Computed values

formula, symmetry, case, method, remark, energy of formation [eV/atom]
fluorite-type PtGa2, Fm-3m, -, WC, -, -0.58
YSc4N5, R-3m, -, LDA, doubtful: it includes the strain energy of another functional's geometry, -2.32
ZrSnS2Se2, -, sheet, PET-MAD-S 1.6 (machine-learned potential), -, -1.05
InBSb2, R3m, -, PBEsol, -, 0.43